When the ordered GaP₀.₄Sb₀.₆ (100) surface (Imm2) (t_film = 4.1 Å) is calculated with DFT (r2SCAN), the specific surface energy is 0.49 J/m2.
When the LaScCu₄ (10-10) surface (P6/mmm) (t_film = 14.6 Å) is calculated with DFT (r2SCAN), the specific surface energy is 1.42 J/m2.
When the TiCoSn (100) surface (Pnma) (t_film = 12.4 Å) is calculated with DFT-PBEsol, the specific surface energy is 1.75 J/m2.
We ran vdW-DF3-opt1 on the Pt₂B (010) surface (Pnnm) (t_film = 13.9 Å) (remark: doubtful: it includes the strain energy of another functional's geometry) and found that its specific surface energy is 2.29 J/m2.
When the (110) surface of Ti4RuFe3 (P4/mmm) (6.3 Å film) is calculated with DFT-PBEsol, the specific surface energy is 2.86 J/m2.
When the RbK₂Bi (11-20) surface (P-6m2) (t_film = 9.3 Å) is calculated with PET-MAD-S 1.6 (machine-learned potential), the specific surface energy is 0.28 J/m2.
When the (10-10) surface of YAlSi (P-62m) (12.1 Å film) is calculated with PET-MAD-S 1.6 (machine-learned potential), the specific surface energy is 1.18 J/m2.
We ran r²SCAN+rVV10 on the CrIr₅ (110) surface (P4/mmm) (t_film = 7.6 Å) and found that its specific surface energy is 3.44 J/m2.
When the LaPt (110) surface (Fm-3m) (t_film = 4.2 Å) is calculated with rev-vdW-DF2, the specific surface energy is 1.11 J/m2.
We ran PET-MAD-S 1.6 (machine-learned potential) on the BaAuAl₂Ge (100) surface (I4mm) (t_film = 11.1 Å) and found that its specific surface energy is 0.99 J/m2.
We ran HSEsol on the (100) surface of HfNb2B4 (Immm) (7.9 Å film) (remark: doubtful: it includes the strain energy of another functional's geometry) and found that its specific surface energy is 3.82 J/m2.
When the Ti₂Fe (110) surface (I4/mmm) (t_film = 8.3 Å) is calculated with r²SCAN+rVV10, the specific surface energy is 2.35 J/m2.